When Ag2Au3Sn (C2) is calculated with DFT (r2SCAN), the mean distance from Ag to its 12 nearest neighbours is 2.962 Å and the mean distance from Au to its 12 nearest neighbours is 2.963 Å.
We ran r²SCAN+SOC on La8AgCu2 (C2/m) and found that its density of states within about 0.4 eV of the Fermi level is 1.007 states/eV per atom.
When Hf3Co2Si2Ge (Cmc2_1) is calculated with DFT (PBEsol), the volume is 15.0 Å³/atom.
When a neutral tin-site vacancy (site 1 of 3) in Sn3Ge4C (P3m1) (32 atoms/cell) is calculated with hybrid DFT (HSE06), the density of states within about 0.4 eV of the Fermi level is 0.159 states/eV per atom.
When a substitutional lead impurity at the germanium site in Ti5Ge3 (P6_3/mcm) (1/12 substitution) is calculated with r²SCAN+rVV10, the density of states within about 0.4 eV of the Fermi level is 0.688 states/eV per atom.
We ran PBEsol+D3 on ordered Cd0.6Hg0.4Te (100) (Imm2) (4.6 Å thin film) (remark: doubtful: it includes the strain energy of another functional's geometry) and found that its surface energy is 0.36 J/m2.
We ran r²SCAN+D3(BJ)-ATM on a substitutional carbon impurity at the nitrogen site (next to 1 Si) in HfGe4SiN8 (R3m) (1/32 substitution) and found that its substitution energy is 3.31 eV.
When Pt8Ag4Se15S (Pm) is calculated with optB86b-vdW, the density of states within about 0.4 eV of the Fermi level is 0.451 states/eV per atom.
We ran r²SCAN+D3(BJ) on MoSSe (Pnnm) and found that its energy of formation is -0.90 eV/atom.
When SrPbTa2O7 (C2) is calculated with WC (remark: doubtful: it includes the strain energy of another functional's geometry), the energy of formation is -2.69 eV/atom.
We ran r²SCAN+rVV10 on cotunnite hafnium(IV) oxide (010) (4.9 Å thin film) and found that its computed smallest direct gap is 5.238 eV. As measured, bulk HfO2 (phase not stated) has a smallest direct gap of 5.9 eV.
When a neutral hafnium-site vacancy in ScHf2Pt9 (P4/mmm) (24-atom simulation cell, with respect to the elemental phases) is calculated with hybrid DFT (HSE06) (remark: doubtful: it includes the strain energy of another functional's geometry), the defect formation energy is 6.31 eV.
When a neutral manganese-site vacancy in MnNi2Al4 (R-3m) (28 atoms/cell) is calculated with DFT (r2SCAN), the density of states within about 0.4 eV of the Fermi level is 0.320 states/eV per atom, the spin polarisation near the Fermi level is 2.36 %, the net spin moment of the cell is 9.054 μB and the largest spin moment on one atom is 3.241 μB.
We ran optB88-vdW on neutral antisite tin on the rhodium sublattice (site 1 of 3) in Sr2Rh4Ga3Sn (P-4m2) (30-atom simulation cell, with respect to the elemental phases) (remark: doubtful: it includes the strain energy of another functional's geometry) and found that its defect formation energy is 1.61 eV.
We ran DFT (LDA) on Pt substituting for Si in SiS2 (P21/c) (1 in 12) (remark: doubtful: it includes the strain energy of another functional's geometry) and found that its substitution energy is 3.16 eV.
We ran HSE03 on CuPS (010) (Pnma) (7.1 Å thin film) and found that its computed band gap is 0.16 eV.
When ordered Sc3Te0.5Se0.5 (Amm2) is calculated with DFT (PBEsol), the longitudinal speed of sound in a polycrystal is 5.294 km/s, the transverse speed of sound in a polycrystal is 3.010 km/s and the elastic Debye temperature is 357.4 K.
We ran r²SCAN+rVV10 on the neutral hafnium self-interstitial in MnHfF6 (Fm-3m) (32-atom simulation cell, with respect to the elemental phases) and found that its defect formation energy is 7.06 eV.
We ran hybrid DFT (HSE06) on Rh2Si (Pnma) (remark: doubtful: it includes the strain energy of another functional's geometry) and found that its energy of formation is -0.92 eV/atom.
When ScSb3Se4TeS (Pm) is calculated with DFT (LDA) (remark: doubtful: the gap is so narrow that the bands may be inverted), the hole mass (harmonic mean over directions) is 0.228 m_e.
When Pb substituting for Fe (4-fold site) in Fe5B2Si (Fmmm) (1 in 20) is calculated with DFT (PBEsol), the density of states within about 0.4 eV of the Fermi level is 0.912 states/eV per atom, the spin polarisation near the Fermi level is -38.34 %, the net spin moment of the cell is 28.95 μB and the largest spin moment on one atom is 2.113 μB.
We ran TM on the neutral platinum self-interstitial in CaPtGe (P31m) (27-atom simulation cell, with respect to the elemental phases) (remark: doubtful: it includes the strain energy of another functional's geometry) and found that its defect formation energy is 1.04 eV.
We ran PBEsol+DMFT on beta-NiB4O7 and found that its largest lasting moment of a d shell in the paramagnet is 1.884 μB and its largest instantaneous moment of a d shell is 1.914 μB.
When neutral hydrogen in an interstitial position in TiIrAl3 (Pm-3m) (30 atoms/cell) is calculated with DFT (r2SCAN), the density of states within about 0.4 eV of the Fermi level is 0.570 states/eV per atom, the spin polarisation near the Fermi level is 59.48 %, the net spin moment of the cell is 7.219 μB and the largest spin moment on one atom is 0.906 μB.
When ordered Hf0.2Zr0.8Se1.4Te0.6 (P3m1) is calculated with r²SCAN+D3(BJ)-ATM, the energy of formation is -1.41 eV/atom.
We ran DFT (r2SCAN) on the neutral silicon self-interstitial in ordered Sn0.25Ge0.125Si0.625 (P3m1) (64 atoms/cell) and found that its largest shift of a host atom is 1.978 Å.
We ran DFT (r2SCAN) on Pb2CdSn2S5 (11-20) (R-3m) (8.1 Å thin film) and found that its mean distance to the nearest neighbour is 2.633 Å, its distance between the film's outermost nuclei is 6.803 Å and its shortest distance between two atoms is 2.563 Å.
When La2NiGaSi2 (100) (Imm2) (4.1 Å thin film) is calculated with HSE03 (remark: doubtful: it includes the strain energy of another functional's geometry), the surface energy is 1.25 J/m2.
When a substitutional bismuth impurity at the niobium site in NbAu2 (P6/mmm) (1/9 substitution) is calculated with DFT (PBEsol), the density of states within about 0.4 eV of the Fermi level is 0.459 states/eV per atom.
When TiPdGe (P31m) is calculated with mBEEF, the density of states within about 0.4 eV of the Fermi level is 0.581 states/eV per atom.
We ran DFT (r2SCAN) on L-Mg2NF (001) (7.5 Å thin film) and found that its share of 589 nm light that the free film absorbs is 0.000 % and its share of 193 nm light that the free film absorbs is 6.592 %.
We ran hybrid DFT (HSE06) on Na5PO4Te (P4/nmm) and found that its lattice constant a is 7.273 Å, its lattice constant c is 7.918 Å, its density is 2.677 g/cm³, its mean distance to the nearest neighbour is 2.021 Å and its mean distance from P to its 4 nearest neighbours is 1.546 Å.